Q: What does HSE06 give for interstitial Ti in diamond cubic Si [Fd3̄m] (charge +2, spin 1, about C3v symmetry, nucleus: Si with 4 Si at 2.35 to 2.42 Å and 1 Ti at 2.81 Å, 2.81 Å from the atom with the most spin, mean of 3 alike)?
A: The local spin population from Voronoi analysis is 0.083 electrons, the PAW-sphere s spin population of the atom is 0.001 electrons and the spin-up minus spin-down p occupation in the atom's PAW sphere is 0.029 electrons.